Simulation summary

Calculations on hydrolysis of the Si–N bond in the silicon nitride cluster model Si(NH2)3-NHSiF3 by water in aqueous solution (pure water, 3 explicit water molecules added, via the associative pathway) with ωB97M-V/SMD//B3LYP-D4 (remark: this method missed its lab check) yield a relative electronic energy of the product complex (separated reactants set to zero) of -97.1 kJ mol⁻¹. Calculations on the first transition state in the aqueous cleavage of the Si-N bond of Si(OPO(OH)2)(OH)2-NHSiH3 (a cluster model of nitride in phosphoric acid) by HF2⁻ (3 further explicit waters, etchant at 1 mol/L, associative path; at this point: Si-F forms and H transfer) with B3LYP-D4/C-PCM yield a Si–N(leaving group) distance of 1.704 Å, an imag. freq. (abs. value) of 136 cm-1, a Si···F distance for the bond being formed of 2.306 Å and a ∠(forming bond, bond to LG) of 81 °. Calculations on the intrinsic stacking fault (ISF) on (111) in GaP (gallium phosphide) (No. 216) (spacing between periodic images d = 44 Å) with r2SCAN (remark: not checked against measurements) yield a calculated E_g without the fault of 1.848 eV. Calculations on a surface Hf atom (bonded to 7 O; 1.8 Å below the adsorbate-free surface's top heavy atom) beside reacted BuPO3H2 (split into C4H10O3P (on Hf) and H (on O)) on monoclinic HfO2(-111) hydroxylated to 2.3 bridged and 2.3 terminal OH groups/nm² (surface coverage 0.76 nm⁻²) with PBEsol ΔSCF on r²SCAN+rVV10 geometries (remark: its lab check passed, but had no case like this; other products may be lower; less sure for a transition metal in a compound) yield a Hf 4f7/2 binding energy shift relative to the substrate peak of 0.13 eV. Calculations on interstitial Mg in amorphous Si3N4 (defect charge 0, ensemble average over cells) with r2SCAN (remark: a learned potential made the glass) yield a M_tot at the migration TS of 0 μB, a NN distance of Mg (migration transition state, TS) of 1.96 Å and an E_strain of the glass (transition state of migration) of 5.66 eV. With rev-vdW-DF2, we obtain for cyclo[BBB] adsorbed on Rh(211) a shortest B–Rh bond length between adsorbate and surface of 2.01 Å and a longest B-B bond length in the adsorbate of 1.89 Å. With ωB97X-D3(BJ), we obtain for gaseous Pb(OH) (name: hydroxolead) a zero-point vibrational energy of 0.319 eV. With a collision-limit estimate on PBE0-D3(BJ) with Lindemann falloff, we obtain for the gas-phase reaction PtF5 → PtF4 + F (remark: not checked against measurements; spin-orbit coupling is treated only roughly) a log10 of an upper bound on the rate constant in s⁻¹ at 300 °C, in 100 Pa of N2 of 2.3. Calculations on beta-Ga2O3 (C2/m) containing 1.6×10²¹ germanium atoms per cubic centimeter in place of 4.17% of its gallium atoms (periodic array of neutral dopants, site beside 4 O, at the undoped r2SCAN lattice, site symmetry m) with r2SCAN (remark: not checked against measurements; another form is close in energy, and other methods may prefer it) yield an average first-shell distance around germanium of 1.784 Å, a shortest distance from Ge to an atom in its first coordination shell of 1.774 Å, a d_max(Ge–NN) of 1.796 Å, a magnitude of the Ge off-centring from the lattice site of 0.01 Å, an average first-nearest-neighbor (1NN) distance at the host site prior to substitution of 1.847 Å and an average relative lattice constant change expected on relaxing the supercell of 0.286 %. Calculations on the (C_N + H_i) complex in beta-silicon nitride (charge -1, spin 1/2, on the N site with 3 Si at a mean 1.74 Å, about Cs symmetry, nucleus: N with 3 Si at 1.71 to 1.74 Å, 1.74 Å from the atom with the most spin, mean of 2 alike, the higher in isotropic coupling's size of 2 such) with HSE06 (remark: this charge is never the stable one) yield an a_iso(¹⁴N) of 43.4 MHz, a ¹⁴N dipolar HFCC A_dip (A∥ = A_iso + 2A_dip) of 1.55 MHz, a ¹⁴N quadrupole coupling constant e²qQ/h of -2.11 MHz, an asymmetry of the EFG tensor of 0.14, an atomic spin population (Voronoi partitioning) of 0.066 electrons and an integrated s spin density inside the atomic PAW sphere of 0.013 electrons. Calculations on the surface reaction CH3CC_ads → CH2CC_ads + H_ads on single-crystal W(110) with r²SCAN+rVV10//rev-vdW-DF2 (remark: the same calculation in rev-vdW-DF2 missed its lab check) yield a forward barrier E_a,fwd, referenced to the adsorbed reactant of 0.73 eV. Calculations on gaseous Ta(NtBu)Br2⁻ (singlet, anion of: dibromo(tert-butylimido)tantalum) with ωB97X-D3(BJ) (remark: a ground state's spin is unsure) yield a zero-point vibrational energy of 3.474 eV. With HSE06, we obtain for the (Ge_Al + V_Al) complex in wurtzite aluminum nitride (most favourable atomic arrangement for each defect charge) (remark: not checked against measurements) a relaxation volume (charge state -2, electron reservoir at the VBM) of 5.9 Å³, a relaxation volume in charge state -2 with the Fermi level at the conduction band minimum of -8.1 Å³, a slope of defect formation energy vs. (001) biaxial tensile strain, charge state -2, Fermi level at VBM of -382 meV/%, a rate of change of the formation energy with uniaxial-stress tensile strain along [100], q = -2, Fermi energy at the valence band edge, lowest value over orientations of -137 meV/% and a maximum strain derivative of the defect formation energy over orientations, uniaxial tension along [100], charge state -2, Fermi level at the VBM of -135 meV/%. With PBEsol on HSE06 geometries, we obtain for the Pb_Si defect in α-quartz silica (No. 154) (charge +1, spin 1/2, about C1 symmetry, nucleus: Si with 4 O at 1.60 to 1.64 Å, 3.79 Å from the atom with the most spin) (remark: HSE06, which gave the structure, may spread the hole too far; the isotropic part lacks core polarization) a Fermi-contact hyperfine coupling a for silicon-29 of 4.77 MHz and an anisotropic HF interaction constant b for ²⁹Si (defined by A∥ = a + 2b) of -0.30 MHz. With ωB97M-V//ωB97X-D3(BJ), we obtain for the gas-phase reaction HfI4 + HOSiH2OSiH2OH → Hf(OSiH2OSiH2OH)I3 + HI (path: proton relay through the neighboring OH; second reactant: a molecular model of a pair of neighbouring silanols; surface modeled: silica) (remark: not checked against measurements; the direct proton transfer may be lower) an enthalpy change at 298 K from the separated reactants to the singlet activated complex of step 2 of 2 of -59.7 kJ mol⁻¹. With LAK ΔSCF on r²SCAN geometries, we obtain for an In atom (with a share of the trapped electrons; neighbours O at 2.08, 2.19, 2.29, 2.49 and 2.51 Å; nearest metal Ga at 2.62 Å; 2.97 Å from the defect) at interstitial H (charge -1; as a hydroxyl; nearest metals In at 2.8 Å, In at 2.8 Å, In at 2.9 Å, In at 3.0 Å and In at 3.1 Å) in amorphous indium gallium zinc oxide with an atomic ratio of In:Ga:Zn = 2:1:1 (remark: not checked against measurements; a learned potential made the glass; it may ionize in a larger cell; metals trap two of the electrons, and in HSE06 such forms are almost never as stable as charge +1; includes a lasting rearrangement of the glass; without the cell's charged background, about 0.2 eV higher per unit of positive charge) an In 3d binding energy relative to the average for indium in the defect-free film of -0.49 eV. Calculations on aniline adsorbed on bare Cu(100) (1.01 nm² cell) with r²SCAN+rVV10 yield a d(C_ads–Cu_surf), shortest of 2.20 Å, a d(N_ads–Cu_surf), shortest of 2.22 Å and a Bader net charge of the adsorbate of -0.14 e. With CCSD(T)//ωB97X-D3(BJ), we obtain for the gas-phase dissociation Mg(SMe)2 → Mg(SMe) + SMe (remark: not checked against measurements) a bond strength (BDE, 0 K) of 3.23 eV. Calculations on Co(cyclo[CCHCHCHCH]) adsorbed on Co/Si-terminated CoSi(100) precovered with 13.7 Si per nm² (periodic surface cell of 1.17 square nanometres) with optB88-vdW//rev-vdW-DF2 (remark: the same calculation in rev-vdW-DF2 missed its lab check on clean surfaces; the surface itself rearranges) yield a formation energy (reference species: Co(s), CH4(g), H2(g)) of 4.74 eV and a weakening of adsorption relative to the clean surface (positive if weaker) of -0.42 eV. Calculations on substitutional V on the Ir site at the (111) intrinsic stacking fault in Ir (iridium) (No. 225) with PBEsol on r²SCAN geometries (remark: not checked against measurements) yield a ΔE_seg (site adjacent to the fault plane, nearest position, negative = segregation favored) of -0.278 eV. Calculations on the substitution step from [Ti(C2H3O2)(OH)3(H2O)] + C2H4O2 to [TiO(C2H3O2)2(H2O)2] + H2O in water (ligand, in any protonation state: acetate) with DLPNO-CCSD(T)/CBS//B3LYP-D4 plus ωB97M-V/SMD solvation with no outer waters (remark: not checked against measurements, and ωB97M-V/SMD's mean absolute error on binding constants is 8.1 log units) yield a base-10 logarithm of the equilibrium constant at 25 °C of 9.8. Calculations on P42/nmc-phase ZrO2 whose cation sites are 6.25% Co and whose O sites are 3.12% vacant, the vacancies compensating the dopant (zero external stress, random alloy modelled by one Zr30Co2O62 SQS) with r²SCAN+rVV10 yield an average Bader charge of Co of 1.38 e, an average Bader charge of Zr of 2.69 e and an average Bader charge of O of -1.35 e. Calculations on the gas-phase dissociative ionization e⁻ + PbCl3 → PbCl2⁺ + Cl + 2 e⁻ with CCSD(T)//ωB97X-D3(BJ) (remark: not checked against measurements) yield a thermodynamic threshold (T = 0 K) of 11.01 eV. Calculations on [TeO2(HO2)(OH)3]2− in water (octahedral, singlet, ligand bound by 1 O, protonated at O; ligand, in any protonation state: peroxide) with B3LYP-D4/C-PCM with no outer waters yield a harmonic frequency of the highest-energy normal mode of 3755 cm-1. With B2GP-PLYP-D3(BJ)//ωB97X-D3(BJ), we obtain for the reaction SnH2(NH2)(g) + e⁻ → SnH2(g) + NH2⁻(g) (remark: not checked against measurements) a thermodynamic threshold (T = 0 K) of 1.41 eV. With PBE0-D3(BJ)//ωB97X-D3(BJ), we obtain for the ionizing electron–InCl(AsH3) collision producing InCl + AsH3⁺ + 2e in the gas phase (remark: not checked against measurements) a thermodynamic threshold (T = 0 K) of 9.88 eV. Calculations on the gas-phase reaction SiH(NMe2)3 + H2O → Si(NMe2)3(OH) + H2 with CCSD(T)//PBE0-D3(BJ) (remark: not checked against measurements; the barrier from the reactants' complex may be much higher) yield an enthalpy of activation, ΔH‡, at T = 298 K for a single step, with separated reactants as the zero of enthalpy of 149.1 kJ mol⁻¹. With ωB97M-V/SMD//B3LYP-D4, we obtain for the intermediate in the aqueous cleavage of the Si-Br bond of SiH2(SiH3)-Br (a cluster model of silicon after a halogen's etch) by HF (3 further explicit waters, etchant at 1 mol/L, associative path; at this point: adduct) a WBI of the Si–Br bond to the leaving group of 0.32, a q_IAO(central Si) of 0.78 e, an IAO atomic charge on the departing Br atom of -0.74 e and a new-bond Si–F Wiberg index of 0.45. With r²SCAN+rVV10, we obtain for the band of the bend of OH bonded to Ga (the highest in wavenumber of 4 such; 2 modes per cell) on OH-covered β-Ga2O3(010) with 5.8 terminal OH nm⁻² and 5.8 bridging OH nm⁻² (slab model with a cell area of 1.4 nm²) (remark: such values missed their lab check in r2SCAN+rVV10; noisy force constants) an intensity-weighted harmonic frequency ΣI_iω_i/ΣI_i of 1027 cm-1 and a harmonic wavenumber ν̃ of the deuterated analogue (D instead of H) of 749 cm-1. Calculations on Sb on Zn's site in wurtzite ZnO (P63mc) (charge +1, no free-carrier scattering, 1e20 defects/cm³) with HSE06 (partly with r²SCAN force constants) + T-matrix and Boltzmann transport (remark: the same calculation in r2SCAN missed its lab check on dopants that give free carriers; the defect's scattering is probably a little low) yield an average inverse relaxation time for phonon-defect scattering at 1.5 THz of 200 ns⁻¹, an average inverse relaxation time for phonon-defect scattering at 2 THz of 150 ns⁻¹, an average inverse relaxation time for phonon-defect scattering at 3 THz of 52 ns⁻¹ and an average inverse relaxation time for phonon-defect scattering at 4 THz of 55 ns⁻¹. Calculations on an O vacancy in amorphous In-Ga-Zn oxide (In:Ga:Zn = 1:1:2) (mean over samples) with DD-PBE0 + transition-state theory with r²SCAN prefactors (remark: a learned potential made the glass; not checked against measurements) yield a trap-limited defect diffusivity at 100 °C as log10(D in cm²/s), E_F at the CBM, trapping in charge state 0 of -28.1, a trap-limited defect diffusivity at 200 °C as log10(D in cm²/s), E_F at the CBM, trapping in charge state 0 of -22.2, a trap-limited defect diffusivity at 300 °C as log10(D in cm²/s), E_F at the CBM, trapping in charge state 0 of -18.3 and a trap-limited defect diffusivity at 400 °C as log10(D in cm²/s), E_F at the CBM, trapping in charge state 0 of -15.6. With PBEsol, we obtain for D0a Ni3Mo (in the setting with a < b) (remark: not checked against measurements) a ρ₀λ product along a (constant mean free path approximation) of 19.5 ×10⁻¹⁶ Ω m², a product of bulk resistivity and electron mean free path for current along b, with constant mean free path of 4.82 ×10⁻¹⁶ Ω m², a product of bulk resistivity and electron mean free path for current along c, with constant mean free path of 28.5 ×10⁻¹⁶ Ω m² and a direction-averaged ρ₀λ product (constant mean free path approximation) of 10.2 ×10⁻¹⁶ Ω m².